DFT results

Crystal  System  Method  Remark  NQCC C_Q for Ga-71 [MHz]
a-InGaZnO4 (low density, 4.75 g/cc)  Ga atom (bonded to 4 O; 3.02 Å from the defect) at an O vacancy (charge 0; the missing O was bonded to 2 In and 1 Zn; nearest metals Zn at 1.6 Å, In at 1.9 Å, In at 2.5 Å, Ga at 3.0 Å and Ga at 3.5 Å)  LAK on r2SCAN geometries  such values missed their lab check; a learned potential made the glass  -17.7